{"compound": "Ti₂TaHfSi₄", "space_group": "Pmm2", "method": "r2SCAN meta-GGA", "near-Fermi-level density of states (DOS, window half-width ≈ 0.2 eV) [states/eV per atom]": 0.470}
{"compound": "RuPdPt₂Si₄", "space_group": "Pm", "method": "revPBE", "volume [Å³ per atom]": 15.1}
{"compound": "MnLiGeO₄", "space_group": "P2₁/m", "method": "PBE+U", "maximum local spin moment [μB]": 3.870}
{"compound": "Sr2AlTaO6", "space_group": "P4/mmm", "method": "rev-vdW-DF2", "harmonic mean of the directional hole effective masses [mₑ]": 1.262}
{"compound": "NbZrO₄", "space_group": "P4/mmm", "method": "GGA-PBEsol", "near-Fermi-level density of states (DOS, window half-width ≈ 0.2 eV) [states/eV per atom]": 0.742}
{"compound": "NbP", "space_group": "I41md", "method": "PET-MAD-S 1.6 (machine-learned potential)", "frequency of the lowest Γ-point optical mode (negative values denote imaginary frequencies) [cm^-1]": 177.1}
{"compound": "CoFeLi₂O₄", "space_group": "I4̄m2", "method": "GGA-PBEsol", "volume [Å³ per atom]": 8.0}
{"compound": "NiCo₄Fe₃", "space_group": "Amm2", "method": "rSCAN", "remark": "doubtful: it includes the strain energy of another functional's geometry", "ΔHf [eV atom⁻¹]": 0.04}
{"compound": "ZrSiO4", "space_group": "P2", "method": "SevenNet-l3i5+D3(BJ) (machine-learned potential)", "ΔHf [eV atom⁻¹]": -2.94, "lab value": "ZrSiO4 (phase not stated): formation enthalpy = -3.5125 eV/atom (298 K)"}
{"compound": "ordered Hf₀.₇₅Zr₀.₂₅O₂", "space_group": "P4̄m2", "method": "GGA-PBEsol", "calculated energy gap [eV]": 4.33}
{"compound": "PbSiC₂", "space_group": "R3m", "method": "SevenNet-l3i5 (machine-learned potential)", "elastic constant C44 [GPa]": 62.86}
{"compound": "Zn₃MgSb₂S", "space_group": "P4/mmm", "method": "PET-MAD-S 1.6 (machine-learned potential)", "ΔHf [eV atom⁻¹]": -0.06}